DFT results

r2SCAN+rVV10 predicts that a free-standing wurtzite (P6_3mc) AlN(0001) slab with 6 cation layers (2×2 surface unit cell (33 Å²) with 2 each of OH⁻ and H⁺ adsorbed on the positive and negative sides, respectively) (remark: not checked against measurements) has a mean cation–N bond length for 3-coordinate N on the negatively polarized surface of 1.80 Å, a ⟨q_Bader⟩ of N bound to 3 cations at the P− face of -2.31 e, an average cation–NH bond length for 3-fold coordinated NH on the negative polar surface of 1.89 Å and an average Bader charge q_B of NH bridging 3 cations on the negatively polarised face of -1.63 e.

r2SCAN+rVV10 predicts that a free-standing wurtzite (P6_3mc) GaN(0001) slab with 4 cation layers (2×2 cell (35 Å²), adsorbed ion pairs at 3 per cell, F⁻ on the positive face, H⁺ on the negative face) (remark: not checked against measurements) has a mean cation–N bond length for 3-coordinate N on the negatively polarized surface of 1.88 Å, a ⟨q_Bader⟩ of N bound to 3 cations at the P− face of -1.60 e, an average cation–NH bond length for 3-fold coordinated NH on the negative polar surface of 1.96 Å and an average Bader charge q_B of NH bridging 3 cations on the negatively polarised face of -1.10 e.